| Compound | Symmetry | System | Method | Remark | Result |
|---|---|---|---|---|---|
| the gas-phase protolysis RuOF3I + HI → RuOF2I2 + HF | - | - | ωB97X-D3(BJ) | - | reacting Ru-F bond length in reactant 1 1.83 Å; Mayer bond order of the first reactant's reacting ruthenium–fluorine bond 0.78; net charge on the Ru atom in reactant 1 by Hirshfeld partitioning 0.83 e; separation between the H and I atoms of the second reactant's reacting bond 1.61 Å; Mayer's bond order for the reacting hydrogen-iodine bond in the second-listed reactant 0.99 |
| (100)-oriented Si0.5Ge0.5 with a bare surface (tilted dimers, p(2×2) superstructure) | - | C atom (in C8H13Pt; bonded to 3 C) of reacted Pt(MeCp)Me3 (split into C8H13Pt (on Ge and Si) and CH3 (on Si)), adsorbate coverage of 0.82 per nm² | PBEsol ΔSCF on r2SCAN+rVV10 geometries | not checked against measurements; one random arrangement of the alloy; other products may be lower; less sure, as electrons probably drifted into a level that the hole pulls down | core-level C 1s binding-energy shift (relative to C bonded to 3 C and Pt in gaseous Pt(MeCp)Me3) -1.09 eV |
| bare monoclinic HfO2(001) | - | F atom (in BF2; bonded to B, and to Hf of the surface) of reacted BF3 (split into BF2 (on Hf and O) and F (on Hf)), coverage 0.95 per nm² | r2SCAN ΔSCF on r2SCAN+rVV10 geometries | its lab check passed, but had no case like this; the surface is metastable, as it has a lower form; other products may be lower | BE(F 1s) relative to E_vac of the surface prior to adsorption (single-line experimental calibration) 692.04 eV |
| gallium zinc oxide (amorphous, 1 Ga per 1 Zn) | - | Ga atom (bonded to 4 O; 3.21 Å from the defect) at an O vacancy holding two H (charge +2; as one H on metal and a hydroxyl; the missing O was bonded to 2 Ga and 1 Zn; nearest metals Ga at 1.7 Å, Ga at 1.9 Å, Zn at 2.3 Å, Zn at 2.7 Å and Ga at 3.4 Å) | HSE06 on r2SCAN geometries | such values missed their lab check; a learned potential made the glass | ⁷¹Ga C_Q 10.7 MHz |
| tantalum nitride Ta5N6 | P6_3/mcm | one excess Zr atom, on a Ta site, having kicked out the Ta atom | r2SCAN meta-GGA | - | QTAIM atomic charge q(Zr) 2.25 e; Zr magnetic moment 0 Bohr magnetons; V_rel 11.5 Å3; shortest zirconium-nitrogen distance 2.12 Å |
| bare CoSi2(111), ending in a Si-Co-Si trilayer | - | surface Si atom (bonded to 3 Co and 2 Si, and to Cl and W of the adsorbate; 0.1 Å above the adsorbate-free surface's top heavy atom) beside reacted WOCl4 (split into Cl2OW (on Co and Si), Cl (on Si) and Cl (on Co and Si)), coverage 0.91 per nm² | r2SCAN on r2SCAN+rVV10 geometries | other products may be lower | Bader charge on Si in the ground state 0.74 e; q_Bader(Si) with the core hole (hole charge included) -0.13 e |
| HZO | Pc | interstitial H next to a Sc dopant on a Hf site, net spin moment: 0 μB for charge 0, 1 μB for charge -1 | HISS | one charge is never the lowest (negative U); such values missed their lab check | vertical electron photoionization energy of the defect in charge state -1 1.48 eV |
| V at the Ru(0001)/TiN(111) coincidence interface with Ti-terminated TiN | - | areal solute density 1/1.01 nm⁻², commensurate 16:13 surface cells, θ = 13.9°, ε(TiN) = 0.3%, 0.3% | RPBE | not checked against measurements; an idealized interface, with no sites tried inside the TiN | energy change on moving the solute from a substitutional site in bulk Ru to the most stable segregation site -0.12 eV |
| β-Si3N4(0001) with 6.0 NH2 and 6.0 NH per nm² | - | band of the Si-N stretch of NH2 bonded to Hf and Si (3 modes per cell) at the reacting site before the step N-H* + N-Hf(NH2)3* → (N)2Hf(NH2)2* + NH3 (earlier: HfCl4 binds at N-H and loses Cl as HCl, then NH3 replaces the grafted group's Cl with NH2, releasing HCl (three times)), 1.5 nm² cell | DFT (PBEsol) | not checked against measurements; rough, from few k-points | sum of the two in-plane components of the infrared intensity per cell 320 km/mol |
| indium phosphide | F-43m | primary P recoil, PKA bonded to 4 In, 144-atom supercell, T = 0 K, recoil about 3° off [110] and 33° from the direction to a bonded neighbor, impact parameter 0.2 Å with the P atom 4.2 Å ahead | r2SCAN molecular dynamics | - | max. KE of any other atom (E_PKA = 6.91 eV) 1.5 eV; max. KE of any other atom (E_PKA = 8.29 eV) 1.5 eV; max. KE of any other atom (E_PKA = 9.95 eV) 1.7 eV; max. KE of any other atom (E_PKA = 11.9 eV) 2.0 eV; max. KE of any other atom (E_PKA = 14.3 eV) 2.3 eV; max. KE of any other atom (E_PKA = 17.2 eV) 2.6 eV |
| rutile tin dioxide | - | vanadium dopant on a Sn site, net spin moment: 1 μB for charge 0, 2 μB for charge -1 | DD-r2SCAN | - | charge-state transition level (0/-) referenced to the VBM 3.00 eV; charge-state transition level (0/-) under the CBM 0.99 eV |
| Cu substituting for Al at the coincidence interface of RuAl(110) with Ti(0001) | - | one solute atom per 1.26 nm², matched at 10:18 surface cells, rotated by 5.3°, Ti strained by -2.2% and -4.2% | r2SCAN meta-GGA | not checked against measurements; an idealized interface, with no sites tried inside the Ti; a lower structure may exist; a lower, rearranged form isn't counted | minimum segregation energy over all sites, relative to a substitutional site in bulk RuAl (negative if bound) -0.60 eV |
| amorphous phase of In-Ga-Zn-O with 5:1:6 cation stoichiometry | - | H atom (of a hydroxyl; nearest O at 0.969 and 2.35 Å; its O has In at 2.19 Å (which has 5 O), In at 2.19 Å (6 O), In at 2.25 Å (5 O)) at interstitial H (charge +1; as a hydroxyl; nearest metals In at 2.5 Å, In at 2.6 Å, In at 2.7 Å, Ga at 2.7 Å and Zn at 3.0 Å) | r2SCAN meta-GGA | such values missed their lab check, which had only other elements; a learned potential made the glass | ²H C_Q 0.292 MHz; η (EFG) 0.03 |
| CuLaP2Se6 (monolayer, CuInP2S6-type) | - | paraelectric reference structure, lattice constants of the ferroelectric phase | r2SCAN meta-GGA | not checked against measurements | energy difference ΔE vs. the polar structure 165.62 meV per 10-atom cell |
| m-zirconium dioxide | - | O self-interstitial, net spin moment: 0 μB for charge 0, 1 μB for charge -1 | r2SCAN meta-GGA | a lower electronic state was found; one charge is never the lowest (negative U); one vibration describes it poorly; such values missed their lab check | electron–phonon coupling strength (Huang–Rhys factor) in charge state 0, from the geometry of charge state -1 55; accepting-mode phonon energy ħΩ for charge state 0, along the 0/-1 configuration coordinate 38 meV; accepting-mode phonon energy ħΩ for charge state -1, along the 0/-1 configuration coordinate 28 meV |
| Al(CH3)3 on Al/Ni-terminated NiAl(110) + 1.2 iPr-dad/nm² precoverage | - | 1.64 nm² cell, iPr-dad: 1,4-diisopropyl-1,4-diazabutadiene | RPBE//rev-vdW-DF2 | the same calculation in rev-vdW-DF2 missed its lab check on clean surfaces | adsorption energy (negative values indicate binding) 0.47 eV |
| Pd2Al3 | P-3m1 | free-standing 0.44 nm thick (10-10) film, 4 atomic layers, both faces Al-terminated, 300 K, current along [1-210] | RPBE on rescaled r2SCAN geometries | not checked against measurements | ballistic conductance normalised to width 3.27 G₀/nm; area-normalized ballistic conductance 0.569 ×10¹⁵ S/m²; ballistic G/A as a fraction of the bulk value 1.04; (σ/τ)/(σ/τ)_bulk at equal constant τ 0.747 |
| Ba/W co-substituted Pca2₁ ZrO2 (Ba on 3.12% of cation sites, W on 3.12% of cation sites) | - | stress-free cell, one SQS of composition Zr30BaWO64, uniform +P to -P reversal, polar ↔ spacer layers | DFT-LDA | the same calculation in r2SCAN+rVV10 missed its lab check; real films switch at far lower fields | forward-switching intrinsic E_c, from the steepest gradient of the energy–polarization path 9.0 MV/cm; intrinsic coercive field for backward switching, from the steepest slope of the energy path 9.3 MV/cm |
| pristine Pt(111) | - | surface Pt atom (bonded to 9 Pt, and to O of the adsorbate; level with the adsorbate-free surface's top heavy atom) beside intact adsorbed iPrOH, adsorbate coverage of 0.94 per nm² | PBEsol ΔSCF on r2SCAN+rVV10 geometries | - | Pt 4f7/2 binding energy (referenced to the Fermi level, calibrated to one measured line) 70.97 eV; Pt 4f7/2 binding energy shift relative to the substrate peak -0.10 eV |
| W2N | I41/amd | Li migration by the interstitial mechanism | r2SCAN meta-GGA | - | lithium Bader net charge in the minimum-energy state 0.79 e; magnetic moment of the lithium atom in the minimum-energy configuration 0 Bohr magnetons; defect-induced volume change upon relaxation, lowest-energy state 12.4 Å3; minimum Li-N distance in the ground state 2.07 Å; minimum Li-W distance in the ground state 2.12 Å |
| α-Al2O3 | R-3c | C on Al's site next to C on O's site, charge 0, spin 1/2, about C1 symmetry, nucleus: C with 1 C at 1.34 Å and 2 O at 1.36 to 1.37 Å, part of the defect, 1.34 Å from the atom with the most spin | r2SCAN on HSE06 geometries | - | net spin within the atom's Voronoi cell -0.001 electrons |
| amorphous phase of In-Ga-Zn-O with 1:4:1 cation stoichiometry | - | Ga atom (with a share of the trapped electrons; neighbours O at 1.89, 1.95 and 1.95 Å; nearest metal Ga at 2.59 Å; 1.56 Å from the defect) at an O vacancy (charge 0; the missing O was bonded to 2 Ga and 1 Zn; nearest metals Ga at 1.5 Å, Ga at 1.6 Å, Zn at 2.2 Å, Zn at 3.6 Å and Zn at 3.6 Å) | LAK on r2SCAN geometries | such values missed their lab check; a learned potential made the glass | ⁷¹Ga C_Q -21.6 MHz; η (EFG) 0.39 |
| bare AlN(10-10) | - | O atom (bonded to C, and to Al of the surface; O-C 1.30 Å, O-surface Al 1.90 Å) of intact adsorbed CoCp(CO)2, coverage 1.08 per nm² | r2SCAN on r2SCAN+rVV10 geometries | - | Bader charge on O in the ground state -1.33 e; q_Bader(O) with the core hole (hole charge included) -0.79 e; adsorbate Bader electron gain in the core-hole state (overstates charge transfer) 0.30 |
| pre-reaction complex of the gas-phase ligand exchange Pt(CH3)2(CO)2 + AlH3 → PtH(CH3)(CO)2 + AlH2(CH3) | - | singlet state | ωB97X-D3(BJ) | - | entropy minus the summed entropies of the isolated reactants, all at 1 bar and 298 K -144.5 J/(mol K); d(Pt–Al) of the additional bond between the reactants 2.64 Å; Pt-Al MBO (additional reactant–reactant bond) 0.43; Hirshfeld charge of the first reactant fragment 0.30 e |
| α-germanium | - | Te at a substitutional site, +1 charge state with 1 unpaired e⁻ | r2SCAN meta-GGA | sensitive to a small gap between the defect's levels | spring constant for stretching between tellurium and the closest germanium atom 3.8 eV/Å²; k_stretch(Te–Ge) for the 2nd–4th closest Ge atoms to Te 3.2 eV/Å² |
| dangling bond on an As atom back-bonded to two Ga atoms close to the As-terminated GaAs(001)/Al2O3 interface | - | 0.7 Å into the GaAs from interface 1, the upper As-terminated (001) face of GaAs against Al2O3, total charge 0, reaction: As-H → bare As + H on a nearby anion | r2SCAN meta-GGA | one path at one site in one model; only H's modes are counted; not checked against measurements | vibrational zero-point term in the forward activation barrier for ¹H -0.071 eV; zero-point energy contribution to the forward reaction barrier for deuterium -0.050 eV; ΔE_ZPE,rev (H) -0.146 eV; zero-point correction to the reverse barrier with deuterium -0.103 eV; reaction ZPE change, products minus reactants, with ¹H 0.075 eV; reaction ZPE change, products minus reactants, with D 0.053 eV |
| In on Si's site with added H near the SiO2/Si(001) interface, model 3 | - | depth in Si = 3.4 Å, relative to interface 1 | HISS | one site in one model; not checked against measurements | H binding energy at fixed charge state q = 0 (free-atom reference, positive = bound) 2.68 eV; hydrogen binding energy referenced to the free atom for a Fermi level at the silicon valence band edge (positive when bound) 2.68 eV; E_bind (isolated H atom reference, E_F = E_V + E_g/2 of Si, > 0 if bound) 2.16 eV; binding energy referenced to a single H atom in vacuum (n-type limit with E_F at the Si CBM, positive for exothermic binding) 1.46 eV |
| amorphous phase of In-Ga-Zn-O with 10:1:1 cation stoichiometry | - | O atom (neighbours Ga at 1.89 Å (which has 3 O), In at 2.14 Å (5 O), In at 2.29 Å (5 O), In at 2.29 Å (6 O); 2.27 Å from the defect) at an O vacancy (charge 0; the missing O was bonded to 2 In and 1 Ga; nearest metals Ga at 1.5 Å, In at 1.6 Å, In at 2.3 Å, In at 3.2 Å and In at 3.5 Å), spectrum broadened by 1 eV, photon energies calibrated using the experimental ZnO peak | r2SCAN with a full core hole | not checked against measurements; a learned potential made the glass | X-ray absorption cross-section σ at O K-edge peak 1 of 4 1.01 Mb; O K-edge XAS peak cross-section (peak 2 of 4) 0.63 Mb; photoabsorption cross-section σ at the 3rd of 4 O K-edge peaks 0.54 Mb; absolute height of the 4th of 4 oxygen K-edge XAS peaks 0.40 Mb |
| bare GaN(10-10) surface | - | O atom (bonded to C; O-C 1.14 Å; one of 2 alike) of intact adsorbed W(CO)6, adsorbate coverage of 1.01 per nm² | r2SCAN on r2SCAN+rVV10 geometries | at best metastable, as a reacted form is lower; less sure, as electrons probably drifted into a level that the hole pulls down | q_Bader(O) with the core hole (hole charge included) -0.67 e; adsorbate Bader electron gain in the core-hole state (overstates charge transfer) 0.30 |
| hexagonal lanthana | - | Sn dopant on a La site, overall spin moment 0 μB when the defect charge is -1, 1 μB when it is -2, metastable arrangement when it is -1 | DD-r2SCAN | one charge is never the lowest (negative U); the host also self-traps holes; such values missed their lab check | E_em for hole capture at q = -2 (vertical, if radiative) 3.49 eV |
| 5-layer stack of H-MoTe2 in AbA CaC AbA BcB CaC stacking | - | stacking listed bottom to top, anions in uppercase | DFT-LDA | not checked against measurements | unit-cell parameter frozen at the single-layer value 3.465 Å; out-of-plane potential difference (top minus bottom, in vacuum) -138.6 mV; perpendicular 2D polarization P_⊥ (positive from bottom to top) -1.227 pC/m |
| the reaction Ni(CH3N(CH3)CH2C(CH3)O)(dmap)* → Ni(dmap)* + CH3N(CH3)CH2C(CH3)O* on Ni-terminated δ-Ni2Si(100) (axes b < a < c) | - | dmap: 1-dimethylamino-2-propoxide | RPBE//rev-vdW-DF2 | - | transition-state energy relative to the adsorbed reactant 0.17 eV |